DFT (r2SCAN) gives BAs (F-43m, No. 216) (in tension along [221], other stresses relaxed) an elastic modulus E in the small-strain limit of 331 GPa.
DFT (r2SCAN) gives Cu3Sn (Pmmn, No. 59) (D0a structure, axes b < c < a, in tension along [100], other stresses relaxed) an elastic modulus E in the small-strain limit of 128 GPa.
DFT (r2SCAN) predicts that ZnTe (F-43m, No. 216) (in tension along [100], other stresses relaxed) has an elastic modulus E in the small-strain limit of 45 GPa.
DFT (r2SCAN) predicts that ZrN (Fm-3m, No. 225) (in compression along [111], other stresses relaxed) has an elastic modulus E in the small-strain limit of 327 GPa.
DFT (r2SCAN) gives InAs (F-43m, No. 216) (in tension along [221], other stresses relaxed) an elastic modulus E in the small-strain limit of 86 GPa.
DFT (r2SCAN) gives NbSi2 (P6_222, No. 180) (C40 structure, in tension along [10-10], other stresses relaxed) an elastic modulus E in the small-strain limit of 343 GPa.